cesium-intercalated graphite (CsC8) (P6222) was studied in r2SCAN meta-GGA, where its ΔHf equals -0.08 eV/atom. Experiment gives CsC8 (phase not stated) a formation enthalpy of -83.2 kJ/mol.
Within r2SCAN+rVV10, Te2 V3 (I4/mmm) is found to have a ΔHf of -0.26 eV/atom.
C4 N4 Pd1 Sr1 (I4/m) was studied in r2SCAN+rVV10, where its ΔHf equals -0.07 eV/atom.
Within r2SCAN meta-GGA, Cu3 Ga2 Ir1 O6 (C2/m) is found to have a ΔHf of -1.21 eV/atom.
TbVSi (P4/nmm) was studied in r2SCAN meta-GGA, where its ΔHf equals -0.62 eV/atom.
Fe4O5 (Cmcm) was studied in r2SCAN+U, where its ΔHf equals -1.54 eV/atom.
In1 La2 O2 (I4/mmm) was studied in r2SCAN+rVV10, where its ΔHf equals -2.68 eV/atom.
Sn2 Ta4 V1 W2 (I4/mmm) was studied in r2SCAN meta-GGA, where its ΔHf equals 0.12 eV/atom.
Within r2SCAN meta-GGA, KBiTe2 (C2/c) is found to have a ΔHf of -0.68 eV/atom.
Li6Hf2TiN6 (P-31m) was studied in r2SCAN meta-GGA, where its ΔHf equals -1.30 eV/atom.
CaGe3 (R-3m) was studied in r2SCAN+rVV10, where its ΔHf equals -0.40 eV/atom.
Within r2SCAN meta-GGA, Al1 Co2 Pa1 (Fm-3m) is found to have a ΔHf of -0.29 eV/atom.
La32 Pd1 Te23 (I-4) (spin polarisation off) was studied in r2SCAN+rVV10, where its ΔHf equals -1.50 eV/atom.
Within r2SCAN meta-GGA, ordered RbMgSb0.5As0.5 (P4mm) is found to have a ΔHf of -0.77 eV/atom.
Ag18 Ba3 K2 (P6/mmm) was studied in r2SCAN+rVV10, where its ΔHf equals -0.05 eV/atom.
Mn13 Pt6 Sb13 (R3) was studied in r2SCAN meta-GGA, where its ΔHf equals -0.36 eV/atom.